DFT results

[PBEsol] cubic BaFeO3 in Pm-3m (remark: without LO-TO splitting): top zone-centre optical mode = 449 cm-1